DFT results

Q: What does r²SCAN give for Sc2Mg3Ru in P4/mmm?
A: The net magnetic moment is 0.00 μB per atom.

Task: estimate the r²SCAN result for orthorhombic La-Y-Cu compound LaYCu3 in Cmcm, #63.
Answer: net magnetic moment 0.00 μB per atom

Task: estimate the HSE06 result for tetragonal TmAgS2 (thulium silver sulfide) in I41md, #109 (remark: 4f moments left out).
Answer: net magnetic moment 0.00 μB per atom

Task: estimate the r²SCAN result for rhombohedral HfGa8C7 (hafnium gallium carbide) in R-3m, #166.
Answer: net magnetic moment 0.00 μB per atom

Task: estimate the r²SCAN result for tetragonal Hf-Ni-Pd compound Hf2Ni2Pd in I4/mmm, #139.
Answer: net magnetic moment 0.00 μB per atom

Q: What does r²SCAN give for monoclinic LaNiO6RuSr in Cm, #8?
A: The net magnetic moment is 0.00 μB per atom.

Task: estimate the r²SCAN+rVV10 result for rhombohedral K3AuSe2 (potassium gold selenide) in R-3c, #167.
Answer: net magnetic moment 0.00 μB per atom

Task: estimate the HSE06+D3 result for Er2SnI2 in R-3m (remark: 4f moments left out).
Answer: net magnetic moment 0.00 μB per atom

Q: What does r²SCAN+rVV10 give for tetragonal La2MoO6 (lanthanum molybdenum oxide) in I-42m, #121?
A: The net magnetic moment is 0.00 μB per atom.

Task: estimate the r²SCAN+rVV10 result for orthorhombic K3InAs2 (potassium indium arsenide) in Ibam, #72.
Answer: net magnetic moment 0.00 μB per atom

Task: estimate the r²SCANh result for rhombohedral Bi8Cd16NbO48Sb7 in R3, #146.
Answer: net magnetic moment 0.00 μB per atom

Q: What does r²SCAN+rVV10 give for chalcopyrite AgAlTe2?
A: The net magnetic moment is 0.00 μB per atom.